{"compound": "amorphous ternary oxide containing gallium and zinc in a mole ratio of 1 to 1", "system": "O atom (bonded to 1 Ga and 3 Zn; 2.61 Å from the defect) at an O vacancy (charge 0; the missing O was bonded to 1 Ga and 3 Zn; nearest metals Zn at 1.5 Å, Zn at 1.6 Å, Zn at 1.9 Å, Ga at 1.9 Å and Zn at 3.7 Å)", "method": "HSE06 on r²SCAN geometries", "remark": "such values missed their lab check; a learned potential made the glass; the sign means little, as η is near 1", "¹⁷O QCC (C_Q) [MHz]": 2.45}